First-principles data

| Formula | Space group | Functional | Elastic constant C44 [GPa] | Poisson's ratio (Hill average) | Vickers hardness (empirical estimate) [GPa] | Longitudinal speed of sound in a polycrystal [km/s] | Transverse speed of sound in a polycrystal [km/s] | Elastic Debye temperature [K] |
|---|---|---|---|---|---|---|---|---|
| Ga4Al3NP6 | R3m, no. 160 | PET-MAD-S 1.6 (machine-learned potential) | 45.32 | 0.271 | 7.236 | 6.586 | 3.690 | 459.4 |